First-principles data

Formula & Space group & System & Method & Remark & Energy of substitution [eV] \\
\hline
copper germanium telluride & Cm & Sn atom occupying a Ge lattice site, site fraction 1/5 & PBEsol & - & -0.2 \\
AgInHfS4 & Imma & Cd atom occupying an In lattice site, site fraction 1/4 & LDA & doubtful: it includes the strain energy of another functional's geometry & 1.0 \\